DFT results

## O vacancy near the interface of HfO₂/SiO₂ on the (001) surface of Si, 2.1 Å into the amorphous SiO2 from interface 2, the first interface of SiO2 with HfO2, at a site bonded to 2 Si
HSE06 results
remark: one site in one model; one charge is only metastable; includes a wider rearrangement of the stack; not converged with the cell's size; this method missed its lab check; includes rebonding
1D configuration coordinate offset ΔQ, charge states +1/0: 27.8 amu^½ Å

## non-crystalline HfOF₂, reaction Hf(hfac)2* + 2 F* → Hf vacancy + HfF2(hfac)2(g) at a top Hf atom (originally bonded to 6 F), 1.39 nm² cell
ωB97M-V//r2SCAN+rVV10 results
remark: not checked against measurements; a state may be metastable; crowded by its periodic images; one site of one small amorphous model
E_des of the etch product: 3.17 eV

## Ti₂AlC (space group P6₃/mmc), Ag at an interstitial site (Agᵢ)
r²SCAN results
remark: not checked against measurements
solution energy of Ag relative to bulk Ag: 1.23 eV

## a-In–Ga–Zn–O with cation ratio In:Ga:Zn = 1:3:2, Ga atom (with a share of the trapped electrons; neighbours O at 1.87, 1.90 and 1.91 Å; nearest metal Zn at 2.51 Å; 3.59 Å from the defect) at an O vacancy holding one H (charge -1; as H on metal; the missing O was bonded to 2 In, 1 Ga and 1 Zn; nearest metals In at 2.0 Å, In at 2.2 Å, Ga at 2.2 Å, Zn at 2.3 Å and Ga at 3.5 Å)
HSE06 on r2SCAN geometries results
remark: such values missed their lab check; a learned potential made the glass; metals trap two of the electrons, and in HSE06 such forms are almost never as stable as charge +1
⁷¹Ga QCC (C_Q): 13.4 MHz
electric-field-gradient (EFG) asymmetry η: 0.60

## gas-phase protolysis Cu(iPr-amd) + HCOOH → Cu(HCOO) + HiPr-amd, HiPr-amd: N,N'-diisopropylacetamidine, iPr-amd: N,N'-diisopropylacetamidinate
ωB97X-D3(BJ) results
Cu-O distance (new bond, first product): 2.08 Å
MBO of the newly formed Cu–O bond in product 1: 0.78
Hirshfeld atomic charge of copper in product 1: 0.48 e
H–N internuclear separation for the new bond in the second-listed product: 1.01 Å
Mayer's bond order for the new hydrogen-nitrogen bond in the second-listed product: 0.98

## amorphous SiO₂ surface with an OH density of 4.1 nm⁻², bis(cyclopentadienyl)dihydridomolybdenum adsorbed on a full inhibitor layer of bis(dimethylamino)dimethylsilane (bound by SiMe2(NMe2)2 + H* → SiC4H12N* + C2H7N; 2.1 per nm²), 1.45 nm² cell
transition-state theory on optB88-vdW//r2SCAN+rVV10 results
remark: not checked against measurements; one patch of a glass that a learned potential made; the slab has a lower form; with estimated vibrations
Arrhenius E_des for intact molecular desorption at 250 °C: 0.98 eV
log10 k_des (k_des in s⁻¹) for desorption of the intact molecule at 150 °C: 5.4
log10 k_des (k_des in s⁻¹) for desorption of the intact molecule at 250 °C: 7.6
log10 k_des (k_des in s⁻¹) for desorption of the intact molecule at 350 °C: 9.1

## dissociation of adsorbed AlH(CH₃)Cl into adsorbed Al(CH₃)Cl and H on the Al/Rh-terminated RhAl(110) surface
rev-vdW-DF2 results
remark: this method puts whole depositions too far uphill
surface reaction energy ΔE, each adsorbate in its own cell: 0.02 eV

## H at the Σ5 (310)[001] symmetric tilt grain boundary in fcc Rh, interstitial, 1.09 solute atoms per nm²
r²SCAN results
nearest-neighbor H-Rh distance (shortest): 1.84 Å
Bader charge q_B of the H impurity: -0.12 e
segregation-induced normal expansion of the grain boundary, relative to the undecorated boundary: 0.02 Å

## gas-phase ion-pair dissociation e⁻ + SiBr₂I → SiBr₂⁺ + I⁻ + e⁻
r2SCAN-D4//ωB97X-D3(BJ) results
remark: not checked against measurements
thermodynamic threshold (T = 0 K): 7.71 eV

## the reaction Co(CH2CHCH2)* + H* → Co* + CH3CHCH2* on Si-terminated CoSi2(111)
rev-vdW-DF2 results
remark: this method missed its lab check; the saddle is only one stage's, and another may be higher; DFT didn't follow the whole path
reaction barrier referenced to the separately adsorbed reactants: 1.26 eV

## single gas-phase pair of neutral Ne and Co atoms, lowest electronic state found, the interaction energy over the bare nuclei's repulsion
scalar-relativistic r2SCAN results
remark: not checked against measurements; r2SCAN's free Co atom has a configuration that isn't the lowest in CCSD(T)
screening function Φ(R = 1.3 Å): 0.00325
screening function Φ(R = 1.4 Å): 0.00217
screening function Φ(R = 1.5 Å): 0.00147
screening function Φ(R = 1.6 Å): 0.000971
screening function Φ(R = 1.8 Å): 0.000435
screening function Φ(R = 2 Å): 0.000208

## amorphous InGaZnO4 of low density (5.53 g/cm³), Zn atom (neighbours O at 1.89, 1.97 and 2.02 Å; H at 1.65 Å; nearest metal Ga at 3.16 Å; 1.65 Å from the defect) at interstitial H (charge -1; as H on metal; nearest metals Zn at 1.7 Å, In at 1.9 Å, Ga at 3.1 Å, Ga at 3.4 Å and Zn at 3.4 Å)
LAK ΔSCF on r2SCAN geometries results
remark: not checked against measurements; a learned potential made the glass; usually not the lowest form at this charge; without the cell's charged background, about 0.2 eV higher per unit of positive charge
Zn 2p core-level binding energy shift relative to the Zn average in the defect-free film: -0.25 eV